Simulation summary

r2SCAN run on tetragonal Na4HgTl3 [P-4m2] finished: width of the hyperbolic region = 0.00 eV, mean ε2 over 800–2500 nm (interband only, no Drude term) = 32